Compound & Symmetry & System & Functional & Remark & Result \\
\hline
ScSeS & C2/m & (001) surface, 15.1 Å film & DFT-HSE06 & - & nearest-neighbor distance averaged over all atoms 2.459 Å; distance between the top and bottom atomic planes of the slab 13.13 Å; shortest nearest-neighbor distance 2.356 Å \\
In2GaN3 & R3 & neutral In vacancy (site 1 of 2), 24-atom cell, from the pure elements & DFT (LDA) & doubtful: it includes the strain energy of another functional's geometry & defect formation energy 6.65 eV \\
Mg2ScBiO6 & R3 & Sb substituting for Bi, 1 in 4 & DFT-r2SCAN & - & lattice parameter a 5.272 Å; lattice constant c 14.19 Å; ⟨d⟩ from the doped site to its 6 NNs 2.010 Å; atomic volume change ΔΩ/Ω0 -1.176 % \\
tetragonal La2Ni4P3 & I-4m2 & (100) slab, 3.9 Å slab & MACE-MPA-0 (machine-learned potential) & - & surface formation energy 1.30 J/m² \\
orthorhombic La2Pd2RhSn3Y & Amm2 & (010) slab, 6.5 Å slab & BEEF-vdW & - & D(E) averaged from about 0.2 eV below to about 0.2 eV above EF 0.850 states/eV per atom \\
Ga4AsSb3 & I-42m & Sn substituting for As, 1 in 4 & DFT-r2SCAN & - & lattice parameter a 6.032 Å; lattice constant c 12.14 Å; ⟨d⟩ from the doped site to its 4 NNs 2.606 Å; atomic volume change ΔΩ/Ω0 1.455 % \\
monoclinic BiLuO6Sr2 & P2_1/c & - & DFT-HSE06 & - & theoretical E_gap (HOMO-LUMO) 3.594 eV \\
orthorhombic BiCuS3Sr & Cmcm & - & DFT-r2SCAN & - & ρ_calc 5.556 g/cc; nearest-neighbor distance averaged over all atoms 2.554 Å; lattice parameter a 3.995 Å; b lattice parameter 13.03 Å; lattice constant c 10.48 Å; mean separation ⟨d⟩ between strontium and its 6 closest neighbors 3.060 Å \\
tetragonal CuGaMg4 & I422 & point defect In_Mg, 1 in every 16 substituted & DFT-HSE06 & - & D(E) averaged from about 0.4 eV below to about 0.4 eV above EF 0.325 states/eV per atom \\
Sr2CoReO6 & P21/c & - & DFT-r2SCAN & not the ground state & largest atomic spin magnetic moment 2.568 μ_B \\
monoclinic Cd4Se6Si & Cc & point defect Sb_Si, 1 in every 4 substituted & DFT-r2SCAN & - & lattice parameter a 13.07 Å; b lattice parameter 7.448 Å; lattice constant c 13.01 Å; ⟨d⟩ from the doped site to its 4 NNs 2.572 Å; atomic volume change ΔΩ/Ω0 1.207 % \\
cubic Cd5Mg3Si4 & P-43m & - & SCAN & - & D(E) averaged from about 0.4 eV below to about 0.4 eV above EF 0.128 states/eV per atom; alloy formation enthalpy from the Fm-3m parent compounds Mg2Si and Cd2Si -23.88 meV/atom \\
PdNiP & P4/nmm & - & PBEsol+DMFT & - & theoretical VBM–CBM gap 0.00 eV \\
triclinic In2S3Si & P-1 & - & rVV10 & - & electron effective mass m* 0.42 m₀ \\
HfZr2SnSe8 & P-3m1 & Ga substituting for Sn, 1 in 4 & DFT (LDA) & doubtful: the moment doesn't fit the electron count, so bands are partly filled on this k-mesh & net spin magnetisation per cell 0.660 μ_B; largest atomic spin magnetic moment 0.041 μ_B \\
CaZnOS & P63mc & (11-20) surface, 9.3 Å film & DFT-HSE06 & - & surface formation energy 0.75 J/m² \\
rhombohedral Ag2Al5Ni & R3m & - & DFT-PBEsol & - & bulk modulus B 104 GPa \\
MAX-phase niobium gallium carbide & - & point defect Zr_Nb, 1 in every 16 substituted & SevenNet-l3i5 (machine-learned potential) & - & substitutional energy -0.53 eV \\
Mg2FeGa3 & P63/mmc & - & HISS & - & D(E) averaged from about 0.4 eV below to about 0.4 eV above EF 0.223 states/eV per atom; spin polarisation in the vicinity of the Fermi level -10.06 %; largest atomic spin magnetic moment 2.774 μ_B \\
tetragonal B2SeTi5 & I4/mcm & point defect Se_Ti[0] (3-fold site), pure-element reservoirs, 32-atom supercell & DFT-PBEsol & - & defect formation energy 1.40 eV \\
orthorhombic Ag2SSnTe2 & Cmc2_1 & (100) slab, 19.9 Å slab & TASK & - & theoretical minimum vertical band gap 0.810 eV \\
trigonal Al3RhRu2 & P-3m1 & (10-10) slab, 10.9 Å slab & mBEEF & - & D(E) averaged from about 0.2 eV below to about 0.2 eV above EF 0.490 states/eV per atom \\
tetragonal CaSr3Zn2 & P4/mmm & (110) slab, 5.5 Å slab & vdW-DF3-opt1 & - & work function Φ 2.80 eV \\
orthorhombic S2SeY2 & Immm & (100) slab, 12.0 Å slab & SevenNet-l3i5 (machine-learned potential) & - & surface formation energy 0.90 J/m² \\
Be3CdZn3S7 & R3m & neutral Zn-on-Be antisite (site 1 of 3), 42-atom cell, from the pure elements & DFT-r2SCAN & - & defect formation energy 0.19 eV \\
NiSSe & - & point defect N_S in a sheet, with 25% nitrogen & DFT-r2SCAN & doubtful & z_max − z_min of the atomic positions 6.815 Å; per-atom area change ΔA/A0 -1.963 % \\
rhombohedral tin sesquiselenide (Sn2Se3) & R-3m & two-dimensional crystal, number of layers: 1 & DFT-r2SCAN & doubtful & work function Φ 5.06 eV \\
Ga2SnTe & I-42d & (110) surface, 13.1 Å film & WC & - & E_vac − E_CBM 4.05 eV \\
SrPd2Al & Pmmn & (100) surface, 8.6 Å film & HSE03 & - & D(E) averaged from about 0.2 eV below to about 0.2 eV above EF 0.341 states/eV per atom \\
rhombohedral CMoTi & R3m & (11-20) slab, 9.1 Å slab & HISS & - & work function Φ 3.29 eV \\
orthorhombic AgAuBaF12 & Pmm2 & - & vdW-DF-cx & doubtful: the cell and its end members may not have kept one structure & alloy formation enthalpy from the P-4m2 parent compounds BaAu2F12 and BaAg2F12 -3.949 meV/atom \\
tetragonal AlAuTa & P4/nmm & - & PET-OMat-S (machine-learned potential) & - & second-order elastic constant C44 45.90 GPa; Poisson's ratio (Voigt–Reuss–Hill average) 0.372; longitudinal acoustic velocity (polycrystalline average) 3.830 km s⁻¹; polycrystalline shear wave velocity 1.730 km s⁻¹; Debye temperature from elastic constants 224.2 K \\